Computed values

RPBE on r²SCAN geometries predicts that chromium impurity atoms dissolved in Pd<sub>2</sub>Si [P-62m] (Δμ<sub>i</sub> ≤ 0 and vacancy E<sub>f</sub> ≥ 0 as the only bounds on the rich limits, no limits from other compounds) (remark: the same calculation in r2SCAN missed its lab check) has an equilibrium activation energy of diffusion by Pd vacancies, from its most stable site (Pd-rich) of 3.33 eV and an equilibrium activation energy of diffusion by Pd vacancies, from its most stable site (Si-rich) of 1.37 eV.